Crystal  Case  Functional  Remark  Result
low-density a-SiO2 with one extra Na atom  charge state q = 0, arithmetic mean over cells  r²SCAN  the glass is a bond-switching model; charge or spin leaves the guest in some cells  Bader charge of sodium (Na) at the beginning of the diffusion hop 0.72 e; total magnetic moment in the initial state of migration 1 Bohr magnetons; nearest-neighbor distance of Na in the initial state of migration 2.45 Å; initial-state strain energy of the glass matrix for migration 1.35 eV
perovskite-type CaHfO3  (001)-oriented film under -2% biaxial strain, space group P21/m, pseudocubic axes with a ≤ b, single domain, 0 K, constant strain  GGA-PBEsol  not checked against measurements  effective out-of-plane k value over ±1 MV/cm 30.1; induced OOP polarization at a bias field of 1 MV/cm 2.58 μC/cm²; volumetric energy storage density (ESD) at 1 MV/cm applied across the film thickness 1.29 J/cm³
TaOCl + Cl⁺ + 2e⁻ channel in the electron ionization of gas-phase TaOCl2  -  B2GP-PLYP-D3(BJ)//ωB97X-D3(BJ)  not checked against measurements; a ground state's spin is unsure; lacks the spin-orbit correction  thermochemical threshold at 0 K 18.27 eV
BF3⁻ formation through loss of neutral NH3 in DEA to gaseous BF3(NH3)  -  PBE0-D3(BJ)//ωB97X-D3(BJ)  not checked against measurements  thermochemical threshold at 0 K 1.32 eV